DFT results

DFT (r2SCAN) gives AlHgF$_{5}$ [#71] an EFG tensor eigenvalue V$_{zz}$ for Hg of -17.3 ×10²¹ V/m², a η$_{Q}$(Hg) of 0.76, a magnitude of e²qQ/h at the Hg site of 162 MHz and a highest NQR transition frequency for Hg of 88.2 MHz.
DFT (r2SCAN) predicts that Al$_{4}$AuSrGe$_{2}$ [#166] has an EFG tensor eigenvalue V$_{zz}$ for Au of -7.92 ×10²¹ V/m² and a η$_{Q}$(Au) of 0.00.
r2SCAN+rVV10 predicts that Au$_{2}$BaGeSe$_{2}$S$_{2}$ [#5] has an EFG tensor eigenvalue V$_{zz}$ for Au of -42.6 ×10²¹ V/m² and a η$_{Q}$(Au) of 0.06.
DFT (r2SCAN) gives Ir$_{3}$RhCa$_{2}$ [#166] an EFG tensor eigenvalue V$_{zz}$ for Ir of -14.9 ×10²¹ V/m², a η$_{Q}$(Ir) of 0.41, a magnitude of e²qQ/h at the Ir site of 293 MHz and a highest NQR transition frequency for Ir of 151 MHz.
DFT (r2SCAN) predicts that Au$_{4}$Pd$_{4}$Ti [#139] has an EFG tensor eigenvalue V$_{zz}$ for Au of 7.39 ×10²¹ V/m², a η$_{Q}$(Au) of 0.44, a magnitude of e²qQ/h at the Au site of 97.7 MHz and a highest NQR transition frequency for Au of 50.4 MHz.
DFT (r2SCAN) predicts that Pt$_{6}$PdLi [#225] has an EFG tensor eigenvalue V$_{zz}$ for Pt of 7.71 ×10²¹ V/m² and a η$_{Q}$(Pt) of 0.11.
DFT (r2SCAN) predicts that Zn$_{2}$AgSr$_{3}$Ba$_{3}$ [#189] has an EFG tensor eigenvalue V$_{zz}$ for Ba of 4.74 ×10²¹ V/m², a η$_{Q}$(Ba) of 0.59, a magnitude of e²qQ/h at the Ba site of 27.0 MHz, a highest NQR transition frequency for Ba of 14.3 MHz, an EFG tensor eigenvalue V$_{zz}$ for Sr of -1.85 ×10²¹ V/m² and a η$_{Q}$(Sr) of 0.52.
DFT (r2SCAN) predicts that ZnIr$_{2}$Hf$_{3}$ [#123] has an EFG tensor eigenvalue V$_{zz}$ for Ir of -9.59 ×10²¹ V/m², a η$_{Q}$(Ir) of 0.00, a magnitude of e²qQ/h at the Ir site of 189 MHz and a highest NQR transition frequency for Ir of 94.6 MHz.
DFT (r2SCAN) gives PtMg$_{2}$SrGe [#107] an EFG tensor eigenvalue V$_{zz}$ for Pt of -19.4 ×10²¹ V/m² and a η$_{Q}$(Pt) of 0.00.
DFT (r2SCAN) gives Cu3AuS2 [R-3m] an EFG tensor eigenvalue V$_{zz}$ for Au of -49.9 ×10²¹ V/m² and a η$_{Q}$(Au) of 0.00.
DFT (r2SCAN) predicts that IrPt$_{3}$Ba$_{2}$O$_{12}$ [#12] has an EFG tensor eigenvalue V$_{zz}$ for Ir of -33.9 ×10²¹ V/m² and a η$_{Q}$(Ir) of 0.35.
DFT (r2SCAN) predicts that Ni6RuPt [P4/mmm] has an EFG tensor eigenvalue V$_{zz}$ for Pt of 0.93 ×10²¹ V/m² and a η$_{Q}$(Pt) of 0.00.
DFT (r2SCAN) gives Zn$_{6}$Pt$_{3}$Sr$_{2}$ [#189] an EFG tensor eigenvalue V$_{zz}$ for Pt of -18.5 ×10²¹ V/m² and a η$_{Q}$(Pt) of 0.39.
DFT (r2SCAN) gives Ba3Ag3Au2 [Cmcm] an EFG tensor eigenvalue V$_{zz}$ for Au of 22.9 ×10²¹ V/m², a η$_{Q}$(Au) of 0.16, a magnitude of e²qQ/h at the Au site of 302 MHz and a highest NQR transition frequency for Au of 152 MHz.
DFT (r2SCAN) gives AgPd$_{2}$IrSc$_{4}$ [#166] an EFG tensor eigenvalue V$_{zz}$ for Ir of 5.29 ×10²¹ V/m², a η$_{Q}$(Ir) of 0.00, a magnitude of e²qQ/h at the Ir site of 104 MHz and a highest NQR transition frequency for Ir of 52.1 MHz.
DFT (r2SCAN) predicts that AuLiS [#70] has an EFG tensor eigenvalue V$_{zz}$ for Au of -48.5 ×10²¹ V/m² and a η$_{Q}$(Au) of 0.26.
DFT (r2SCAN) predicts that IrRh$_{6}$Mn [#123] has an EFG tensor eigenvalue V$_{zz}$ for Ir of 5.34 ×10²¹ V/m² and a η$_{Q}$(Ir) of 0.28.
DFT (r2SCAN) predicts that Ir$_{4}$HfScSi$_{2}$ [#38] has an EFG tensor eigenvalue V$_{zz}$ for Hf of -5.97 ×10²¹ V/m² and a η$_{Q}$(Hf) of 0.04.
DFT (r2SCAN) gives IrRhHf$_{2}$Ge$_{2}$ [#26] an EFG tensor eigenvalue V$_{zz}$ for Ir of -8.74 ×10²¹ V/m², a η$_{Q}$(Ir) of 0.83, a magnitude of e²qQ/h at the Ir site of 172 MHz and a highest NQR transition frequency for Ir of 95.5 MHz.
DFT (r2SCAN) predicts that Sn$_{2}$InIr [#63] has an EFG tensor eigenvalue V$_{zz}$ for Ir of -3.73 ×10²¹ V/m², a η$_{Q}$(Ir) of 0.80, a magnitude of e²qQ/h at the Ir site of 73.7 MHz and a highest NQR transition frequency for Ir of 40.6 MHz.
DFT (r2SCAN) predicts that AuAg$_{2}$Ba$_{8}$ [#12] has an EFG tensor eigenvalue V$_{zz}$ for Ag of -3.79 ×10²¹ V/m², a η$_{Q}$(Ag) of 0.83, an EFG tensor eigenvalue V$_{zz}$ for Au of -11.7 ×10²¹ V/m², a η$_{Q}$(Au) of 0.89, a magnitude of e²qQ/h at the Au site of 155 MHz and a highest NQR transition frequency for Au of 87.4 MHz.
DFT (r2SCAN) predicts that PtNb$_{14}$Ti [#65] has an EFG tensor eigenvalue V$_{zz}$ for Pt of 5.55 ×10²¹ V/m² and a η$_{Q}$(Pt) of 0.43.
DFT (r2SCAN) predicts that Mg$_{2}$ScLa$_{9}$ [#123] has an EFG tensor eigenvalue V$_{zz}$ for Sc of -0.42 ×10²¹ V/m², a η$_{Q}$(Sc) of 0.00, a magnitude of e²qQ/h at the Sc site of 2.22 MHz and a highest NQR transition frequency for Sc of 0.476 MHz.
DFT (r2SCAN) predicts that IrCo$_{3}$ [#47] has an EFG tensor eigenvalue V$_{zz}$ for Ir of -10.3 ×10²¹ V/m², a η$_{Q}$(Ir) of 0.81, a magnitude of e²qQ/h at the Ir site of 204 MHz and a highest NQR transition frequency for Ir of 113 MHz.
DFT (r2SCAN) gives OsMo$_{2}$Ti$_{8}$ [#12] an EFG tensor eigenvalue V$_{zz}$ for Os of 8.28 ×10²¹ V/m² and a η$_{Q}$(Os) of 0.59.
DFT (r2SCAN) predicts that IrRhSr$_{6}$Ba$_{2}$ [#225] has an EFG tensor eigenvalue V$_{zz}$ for Ba of 0.00 ×10²¹ V/m², an EFG tensor eigenvalue V$_{zz}$ for Sr of -8.54 ×10²¹ V/m², a η$_{Q}$(Sr) of 0.00, a magnitude of e²qQ/h at the Sr site of 63.0 MHz, a highest NQR transition frequency for Sr of 10.5 MHz and an EFG tensor eigenvalue V$_{zz}$ for Rh of 0.00 ×10²¹ V/m².
DFT (r2SCAN) gives Ga$_{2}$Pt$_{2}$Ba [#70] an EFG tensor eigenvalue V$_{zz}$ for Pt of 32.7 ×10²¹ V/m² and a η$_{Q}$(Pt) of 0.33.
DFT (r2SCAN) predicts that Ga$_{2}$Ca$_{5}$Si [#140] has an EFG tensor eigenvalue V$_{zz}$ for Ga of -6.97 ×10²¹ V/m², a η$_{Q}$(Ga) of 0.31, a magnitude of e²qQ/h at the Ga site of 28.8 MHz, a highest NQR transition frequency for Ga of 14.6 MHz, an EFG tensor eigenvalue V$_{zz}$ for Si of 0.07 ×10²¹ V/m² and a η$_{Q}$(Si) of 0.00.
DFT (r2SCAN) gives Mg3Ir3Zn2B [P-62m] an EFG tensor eigenvalue V$_{zz}$ for Ir of 3.93 ×10²¹ V/m² and a η$_{Q}$(Ir) of 0.80.
r2SCAN+rVV10 predicts that HgTlCsCl$_{4}$ [#11] has an EFG tensor eigenvalue V$_{zz}$ for Hg of -19.0 ×10²¹ V/m², a η$_{Q}$(Hg) of 0.04, a magnitude of e²qQ/h at the Hg site of 178 MHz and a highest NQR transition frequency for Hg of 88.9 MHz.
DFT (r2SCAN) gives GaNiIr$_{2}$ [#123] an EFG tensor eigenvalue V$_{zz}$ for Ir of -2.33 ×10²¹ V/m², a η$_{Q}$(Ir) of 0.24, a magnitude of e²qQ/h at the Ir site of 45.9 MHz and a highest NQR transition frequency for Ir of 23.2 MHz.
DFT (r2SCAN) gives HgFr$_{2}$H$_{4}$ [#62] an EFG tensor eigenvalue V$_{zz}$ for Hg of -4.26 ×10²¹ V/m², a η$_{Q}$(Hg) of 0.97, a magnitude of e²qQ/h at the Hg site of 39.8 MHz and a highest NQR transition frequency for Hg of 22.8 MHz.